Simulation summary

DFT-PBEsol gives Cu substituting for Pd in Mg2Pd3O8 (space group P63mc) (1 in 6) a lattice constant a of 6.058 Å, a lattice constant c of 9.003 Å, a mean distance from the doped site to its 6 nearest neighbours of 1.995 Å and a change in volume per atom of -1.102 %.
DFT-PBE predicts that Ga substituting for Si (4-fold site) in gamma-Si3N4 (space group Fd-3m) (1 in 12) has a lattice constant a of 7.848 Å, a mean distance from the doped site to its 4 nearest neighbours of 1.912 Å and a change in volume per atom of 2.328 %.
r²SCAN+D3(BJ) predicts that In2TeSe (space group P3m1) has a lattice constant a of 4.177 Å, a lattice constant c of 17.30 Å, a density of 5.544 g/cm³, a mean distance to the nearest neighbour of 2.741 Å and a mean spacing of the layers of 8.647 Å.
DFT-PBE gives trigonal Nb2WCN2 (space group #156) a lattice constant a of 2.948 Å, a lattice constant c of 8.640 Å, a density of 10.46 g/cm³, a mean distance to the nearest neighbour of 2.205 Å and a shortest distance between two atoms of 2.171 Å.
DFT-PBEsol predicts that a Ti dopant on a Nb site (TiNb) in rhombohedral ordered LiTa0.5Nb0.5O3 (space group #146) (substituted fraction x = 1/4) has a lattice constant a of 5.129 Å, a lattice constant c of 13.77 Å, a mean distance from the doped site to its 6 nearest neighbours of 1.970 Å and a change in volume per atom of -0.484 %.
DFT-PBEsol gives a S dopant on a P site (SP) in orthorhombic MnCoP (space group #62) (S doping level: 25%) a lattice constant a of 5.808 Å, a lattice constant b of 3.397 Å, a lattice constant c of 6.573 Å, a mean distance from the doped site to its 9 nearest neighbours of 2.328 Å and a change in volume per atom of -0.191 %.
rVV10 gives a vanadium dopant on a W site (site 1 of 3) in monoclinic ordered WSe1.5Te0.5 (space group #8) (substituted fraction x = 1/8) a lattice constant a of 6.830 Å, a lattice constant b of 26.91 Å, a lattice constant c of 3.422 Å, a mean distance from the doped site to its 6 nearest neighbours of 2.538 Å and a change in volume per atom of -0.458 %.
DFT-PBE gives a K dopant on a Sr site (KSr) in matlockite-type SrFCl (substituted fraction x = 1/8) a lattice constant a of 4.210 Å, a lattice constant c of 7.089 Å, a mean distance from the doped site to its 4 nearest neighbours of 2.717 Å and a change in volume per atom of 2.662 %.